Mg2Pd4In3 [P-3m1], neutral vacant In site (VIn) (14-fold site), relative to the pure elements, supercell of 36 atoms
functional: GGA-PBEsol
formation enthalpy: 0.62 eV

YbIr2 [Fd-3m], neutral Ir vacancy, 24-atom cell, Yb-rich
functional: GGA-PBEsol
formation enthalpy: 0.91 eV

In3GaAs3Sb [R3m], neutral vacant Ga site (VGa), relative to the pure elements, supercell of 32 atoms
functional: GGA-PBEsol
remark: doubtful
formation enthalpy: 2.23 eV

Hf2TaS2Se4 [P3m1], neutral Ta-on-Hf antisite (TaHf) (next to 3 S and 3 Se), relative to the pure elements, supercell of 36 atoms
functional: HSE06+D3(BJ)
remark: doubtful: it includes the strain energy of another functional's geometry
formation enthalpy: 2.41 eV

PbGe2F6 [C2/m], neutral Pb self-interstitial (Pb(i)), relative to the pure elements, supercell of 36 atoms
functional: r²SCAN
formation enthalpy: 3.19 eV

SrPd2InSi [P4/nmm], neutral Pd-on-In antisite, 30-atom cell, from the pure elements
functional: HSE
remark: doubtful: it includes the strain energy of another functional's geometry
formation enthalpy: -0.10 eV

Li3TaO4 [P2/c], neutral vacant Li site (VLi) (site 1 of 6), relative to the pure elements, supercell of 48 atoms
functional: SCAN
remark: doubtful: it includes the strain energy of another functional's geometry
formation enthalpy: 5.24 eV

Sn2Ge3Se2Te3 [R3m], neutral Se-on-Te antisite (SeTe) (next to 3 Ge), relative to the pure elements, supercell of 40 atoms
functional: r2SCAN+SOC
remark: doubtful: it includes the strain energy of another functional's geometry
formation enthalpy: -0.26 eV

La2Pt3InGa4 [P-4m2], neutral Pt self-interstitial (Pt(i)), relative to the pure elements, supercell of 30 atoms
functional: r²SCAN
formation enthalpy: 0.58 eV

TiCu3S4 [I-42m], neutral vacant S site (VS), relative to the pure elements, supercell of 32 atoms
functional: r²SCAN
formation enthalpy: 2.21 eV

Sn2Ge5Se2Te5 [Cm], neutral vacant Ge site (VGe) (site 1 of 5), relative to the pure elements, supercell of 42 atoms
functional: GGA-PBEsol
remark: doubtful
formation enthalpy: 0.58 eV

InGa2P3 [Pmn2_1], neutral Ga-on-P antisite (GaP) (next to 4 Ga), relative to the pure elements, supercell of 24 atoms
functional: PBEsol+D3(BJ)
remark: doubtful: it includes the strain energy of another functional's geometry
formation enthalpy: 2.26 eV